Calculated properties

transition-state theory on optB88-vdW//r²SCAN+rVV10 predicts that the reaction Ti(NMe2)4 → C8H23N4Ti* + H* (by C-H scission; Ti(NMe2)4 = tetrakis(dimethylamido)titanium) at a full inhibitor layer of (dimethylamino)trimethylsilane (bound by SiMe3(NMe2) → SiC5H14N* + ½ H2; 1.9 per nm²), less one molecule per cell, on Ru(0001) (clean surface) (1.57 nm² supercell, gas pressure 10 Pa) (remark: not checked against measurements; an unconfirmed saddle; the inhibitors move aside, over an unknown barrier; with estimated vibrations) has a decadic logarithm of the reverse reaction rate constant, k in s⁻¹, at 250 °C of 4.2 and a base-10 logarithm of the reactive sticking coefficient, 250 °C of 0.0.
r²SCAN-D4/SMD//B3LYP-D4 predicts that the aqueous-phase scission of the Si–Si bond in SiH3-SiH3 (a molecular model of silicon) by NH3 (3 extra explicit H2O, [etchant] = 1 M, direct route, no adduct) (remark: this method missed its lab check) has a ΔGRC relative to isolated reactants (T = 25 °C) of 30.0 kJ mol⁻¹, a ΔG of the intermediate vs. separated reactants (bond broken, new group bound to the center, 25 °C) of 132.9 kJ mol⁻¹, a Gibbs free energy of TS2 (2 H transfers) relative to the separated reactants at 25 °C of 132.9 kJ mol⁻¹ and a product-complex free energy at 25 °C, referenced to the free reactants of -29.2 kJ mol⁻¹.